DFT results

crystal, symmetry, system, functional, calculated Eg after Li filling [eV]
V2NiO6, No. 15, -, r2SCAN+U, 1.30
Ti2LiO4, No. 44, element: Li, r2SCAN, 0.00
MnGeF8, Imm2, element: Li, r2SCAN, 2.45
InCuF6, No. 34, element: Li, r2SCAN, 1.21
NbO, Pm-3m, element: Li, r2SCAN, 0.00